First-principles data

We ran PBE0-D3(BJ) on gaseous SbH2(OEt) and found that its Sb-H distance (centre to ligand) is 1.724 Å, its Sb-O distance (centre to ligand) is 1.959 Å, its intrinsic atomic orbital charge on the central Sb is 0.72 e and its Bader charge on the central Sb is 1.32 e.
We ran ωB97X-D3(BJ) on gaseous SbH2(OiPr)⁺ (doublet, cation of: dihydrido(isopropoxo)antimony) (remark: the ion is at best metastable) and found that its Sb-H distance (center to ligand) is 1.683 Å, its Sb-O distance is 1.892 Å, its H-Sb-H angle is 107 degrees, its smallest H-Sb-O angle is 99 degrees and its largest H-Sb-O angle is 108 degrees.
When gaseous SbHMe2⁺ (doublet, cation of: hydridodimethylantimony) is calculated with ωB97X-D3(BJ), the Sb-H distance (center to ligand) is 1.678 Å, the Sb-C distance (center to ligand) is 2.107 Å, the C-Sb-C angle is 112 degrees and the C-Sb-H angle is 108 degrees.